First-principles data

electron-induced dipolar dissociation of gaseous SbH2(SiH3) into H⁻ and rearranged SbH(SiH3)⁺ | PBE0-D3(BJ)//ωB97X-D3(BJ) (remark: not checked against measurements) | thermodynamic threshold (T = 0 K) 10.21 eV
Si(001)/HfSiO4 interface structure, interface 2, the lower (001) face of Si against HfSiO4 | TASK (remark: one small model of the interface; the same calculation in HSE06 missed its lab check) | ΔEV = EV(Si) − EV(a-HfSiO4) 3.09 eV | conduction-band discontinuity ΔEc, amorphous HfSiO4 minus Si 1.62 eV
aqueous cleavage of the Si-O bond of Si(SiH3)3-OH (a cluster model of silicon) by F⁻, 3 extra explicit H2O, [etchant] = 1 M, associative pathway | r²SCAN-D4/SMD//B3LYP-D4 (remark: this method missed its lab check) | ΔG(separated reactants → reactant complex) at 25 °C 13.4 kJ/mol | ΔG of TS1 for Si-F bond formation at 25 °C with respect to the separate reactants 45.1 kJ/mol | free energy ΔG of the reaction intermediate referenced to infinitely separated reactants (adduct, 25 °C) 42.0 kJ/mol | relative Gibbs energy of TS2 at 25 °C (Si-O cleavage and 2 H transfers, separated reactants set to zero) 72.3 kJ/mol | Gibbs free energy change from the separated reactants to the product complex at 25 °C 43.3 kJ/mol
gas-phase reaction [AgH]2 → 2 AgH | a collision-limit estimate on CCSD(T)//PBE0-D3(BJ) (remark: not checked against measurements) | upper bound on log10(k∞/s⁻¹) at 200 °C 3.3 | upper bound on log10(k∞/s⁻¹) at 300 °C 5.3 | upper bound on log10(k∞/s⁻¹) at 400 °C 6.7
ZnS (F-43m), antiphase boundary on (110), after sliding sideways from the ideal structure | HSE06 on r²SCAN geometries (remark: not checked against measurements) | fault energy per unit area 2567 mJ/m²
GaN, layered hexagonal, buckling suppressed by constraint, Hf dopant on 6.25% and compensating V_cation on 2.08% of cation sites, cell and ions relaxed to zero stress, single Ga44Hf3N48 SQS cell | DFT (r2SCAN) (remark: not checked against measurements) | lattice parameter a 3.322 Å | c-axis lattice constant 4.773 Å
adsorbate-free Ir (111) facet, O atom (bonded to C; O-C 1.14 Å; one of 3 alike) of intact adsorbed Mo(CO)6, adsorbed at an areal density of 0.98/nm² | RPBE ΔSCF on r²SCAN+rVV10 geometries (remark: not checked against measurements; at best metastable, as a reacted form is lower; a charge-transfer final state, so the main line may lie higher) | core-level shift (CLS) of O 1s, after addition of the surface's pre-adsorption work function, with respect to O bound to C in the free hexacarbonylmolybdenum(0) molecule -2.07 eV
am-InGaZnO4, Zn atom (neighbours O at 1.92, 1.99, 2.25 and 2.37 Å; H at 1.72 Å; nearest metal Ga at 3.03 Å; 1.72 Å from the defect) at an O vacancy holding one H (charge +1; as H on metal; the missing O was bonded to 3 In and 1 Zn; nearest metals Zn at 2.1 Å, In at 2.1 Å, In at 2.6 Å, In at 2.8 Å and Ga at 3.0 Å) | LAK on r²SCAN geometries (remark: such values missed their lab check; a learned potential made the glass; the structure isn't a minimum in HSE06) | electric quadrupole interaction constant C_Q(⁶⁷Zn) 24.9 MHz | η (EFG) 0.24
the gas-phase dissociative electron attachment e⁻ + CHCl2Br → CHCl2 + Br⁻ | PBE0-D3(BJ)//ωB97X-D3(BJ) (remark: not checked against measurements) | thermodynamic threshold (T = 0 K) -0.84 eV
gaseous BF(OH)2, name: fluorodihydroxyborane | ωB97M-V//ωB97X-D3(BJ) | O 2p contribution to the orbital from which the electron is removed in vertical ionisation 99 % | root-mean-square (RMS) radius of the orbital from which the electron is removed in vertical ionization 1.4 Å
substitutional Mg at the Si site 3.0 Å below the Co/Si-terminated CoSi(100) surface | r²SCAN+rVV10 on rescaled rev-vdW-DF2 geometries (remark: the same calculation in rev-vdW-DF2 missed its lab check on pure metals; the slab may have a lower magnetic state; the clean slab may be magnetic) | substitution energy of Mg for Si relative to bulk Mg and bulk Si 1.51 eV
amorphous HfO2 with 6.7 OH per nm², surface O atom (bonded to H and Hf, and to Al of the adsorbate; donating an H bond to O; 1.3 Å below the adsorbate-free surface's top heavy atom) beside intact adsorbed AlEt3, coverage 0.84 per nm² | PBEsol ΔSCF on r²SCAN+rVV10 geometries (remark: its lab check passed, but had no case like this; one small patch, and a learned potential made the glass) | O 1s binding energy (referenced to the vacuum level of the adsorbate-free surface, calibrated to one measured line) 535.96 eV | O 1s core-level shift with respect to the substrate line 1.45 eV
c-In2O3, Na_{In}, most stable geometry for each charge state | DD-r²SCAN (remark: not checked against measurements) | trace of the relaxation volume tensor for q = -2, EF at the VBM 5.4 Å^3 | relaxation volume for q = -2, EF at the CBM -6.0 Å^3 | ∂E^f/∂ε_biax, (001) plane, tensile ε > 0, q = -2, EF = VBM -62 meV/% | lowest slope of formation energy vs. tensile strain among defect orientations, uniaxial stress along [110], charge -2, Fermi level at the valence band maximum -29 meV/% | max. dE_f/dε over orientations (uniaxial stress ∥ [110], tensile ε > 0, q = -2, EF = E_VBM) -13 meV/%
a-InGaZnO (In:Ga:Zn = 1:3:2), O atom (bonded to 1 Ga and 2 Zn; 3.19 Å from the defect) at an O vacancy (charge +2; the missing O was bonded to 3 Ga; nearest metals Ga at 1.9 Å, Ga at 1.9 Å, Ga at 2.4 Å, Zn at 2.7 Å and Zn at 3.1 Å) | DFT (r2SCAN) (remark: such values missed their lab check; a learned potential made the glass) | ¹⁷O quadrupolar coupling constant C_Q 4.35 MHz | η (EFG) 0.75
dissociative (e,2e) reaction of gas-phase SF4 leading to neutral SF3 and the F⁺ ion | B2GP-PLYP-D3(BJ)//ωB97X-D3(BJ) (remark: not checked against measurements) | thermodynamic threshold (T = 0 K) 21.27 eV
electron-impact fragmentation of SiCl(NH2)2 gas into the positive ion SiCl(NH2)⁺ and the negative ion NH2⁻ | CCSD(T)//ωB97X-D3(BJ) (remark: not checked against measurements) | thermodynamic threshold (T = 0 K) 10.76 eV